[HSE06] wurtzite GaN (#186), Ru at the Ga position, charge +2, spin 1/2, about Cs symmetry, nucleus: Ru with 4 N at 1.88 to 1.93 Å, part of the defect and with the most spin (remark: transition-metal guests' couplings missed their lab check; the orbital term is left out, and may be large): ¹⁰¹Ru A-tensor principal component (smallest in magnitude) = -6.04 MHz, intermediate-magnitude principal value of the ¹⁰¹Ru hyperfine tensor = 79.5 MHz, ¹⁰¹Ru A-tensor eigenvalue with the largest absolute value = 86.8 MHz, A_iso,cp(¹⁰¹Ru) = 18.3 MHz